First-principles data

Task: estimate the ωB97X-D3(BJ) result for gaseous Si(CH2Ph)F3⁻ (doublet, anion of: (benzyl)trifluorosilane) (remark: the ion is at best metastable).
Answer: largest F-Si-F angle 104 degrees

Task: estimate the ωB97X-D3(BJ) result for gaseous SiCpF3⁺ (doublet, cation of: (cyclopentadienyl)trifluorosilane).
Answer: largest F-Si-F angle 112 degrees